Simulation summary

## one adsorbed platinum atom at a step with a triangular microfacet (B type) on the (111) surface of gold
transition-state theory on RPBE with r2SCAN+rVV10's prefactor results
remark: the same calculation in r2SCAN+rVV10 missed its lab check on barriers; the adatom is metastable, as it's lower once it enters or rearranges the surface; only a scale, as the barrier is under 3 kT
rate per path of hopping on the terrace (250 °C): 8.5e+10 s⁻¹
rate per path of hopping on the terrace (400 °C): 1.6e+11 s⁻¹

## single Ir adatom at a B step (with a triangular microfacet) of fcc Co(111)
transition-state theory on RPBE results
remark: the same calculation in r2SCAN+rVV10 missed its lab check on barriers; the adatom is metastable, as it's lower once it enters or rearranges the surface
rate per path of hopping on the terrace (25 °C): 1e+10 s⁻¹
rate per path of hopping on the terrace (100 °C): 2.9e+10 s⁻¹

## lone Mg adatom at a step of Ir(100) whose edge runs along a close-packed row
transition-state theory on PBEsol with r2SCAN+rVV10's prefactor results
remark: the same calculation in r2SCAN+rVV10 missed its lab check on barriers
rate per path of hopping on the terrace (25 °C): 150 s⁻¹
rate per path of hopping on the terrace (100 °C): 19000 s⁻¹
rate per path of hopping on the terrace (250 °C): 5e+06 s⁻¹
rate per path of hopping on the terrace (400 °C): 1.1e+08 s⁻¹

## a single Zn adatom at a B step (with a triangular microfacet) of Hf(0001)
transition-state theory on RPBE with PBEsol's prefactor results
remark: the same calculation in r2SCAN+rVV10 missed its lab check on barriers
rate per path of hopping on the terrace (25 °C): 1.4e+09 s⁻¹
rate per path of hopping on the terrace (100 °C): 6.1e+09 s⁻¹
rate per path of hopping on the terrace (250 °C): 3.4e+10 s⁻¹
rate per path of hopping on the terrace (400 °C): 8.7e+10 s⁻¹